DFT results

harmonic transition-state theory on rev-vdW-DF2 predicts that the reaction Ta(NH2)Cp2* → Ta(NH2)(Cp)* + (Cp)* on N-terminated ε-TaN(10-11) (remark: this method missed its lab check on barriers) has a log10 kf(200 °C) in s⁻¹ of 11.0, a log10 kf(300 °C) in s⁻¹ of 11.5, a log10 kf(400 °C) in s⁻¹ of 11.7 and a base-10 logarithm of the per-site reverse rate constant in s⁻¹ at 300 °C and unit coverages of 1.9.

r²SCAN predicts that Sn on In's site next to W on In's site in InGaZnO4 in P2/m (with its cations ordered, on the In site with 6 O neighbours at a mean 2.19 Å and the In site with 6 O neighbours at a mean 2.19 Å, net spin 1 μB at charge +3 and 2 μB at charge +2, in a metastable form at charge +2) (remark: the pair isn't bound at some charges) has an offset ΔQ of the potential energy curve minima for charge states +3 and +2 of 1.83 amu^½ Å and a max. atomic displacement, +3/+2 of 0.13 Å.